Computed values

crystal	space group	case	theory	magnetic moment per atom [μB/atom]
Heusler Co2MnSi	Fm-3m	(110) surface, 5.9 Å film	DFT (PBE)	1.07
alpha-Sr2VO4	I4/mmm	(0 0 1) slab, film 18.9 angstroms in thickness	r²SCAN+rVV10	0.14
TiBr3	R-3	-	HSE06 hybrid DFT	0.25
Ni2Cu5	R-3m	(11-20) slab, film 3.8 angstroms in thickness	DFT (PBE)	0.15
FeMoSi2	P21	-	DFT (PBE)	0.17
copper chromium disulfide (CuCrS2)	R3m	-	DFT-LDA	0.75
CoCu	R-3m	(11-20) slab, film 8.6 angstroms in thickness	DFT-LDA	0.78
VFeCoAl	F-43m	-	DFT-LDA	0.21
VNbO4	P-42_1m	-	RPBE	0.33
Fe2PtNi3	P4/mmm	(1 1 0) slab, film 7.3 angstroms in thickness	WC	1.32
RuNiAl2	-	(110)-oriented film, approx. thickness 10 Å, Co instead of the outermost Al	DFT (PBEsol)	0.47
MnFePdNi	P4mm	(1 1 0) slab, film 5.7 angstroms in thickness	DFT (PBEsol)	1.98